{"formula": "HfO2:(Sc,Nb) in the polar Pca2₁ phase, on 12.5% and 12.5% of cation sites respectively", "case": "stress-free, one quasi-random Hf24Sc4Nb4O64 cell, uniform polarization reversal with oxygen crossing the cation planes, through Pbcm", "xc": "r2SCAN+rVV10", "volume per cation site (at the transition state) [Å³]": 32.05, "calculated band gap (at the transition state) [eV]": 3.49}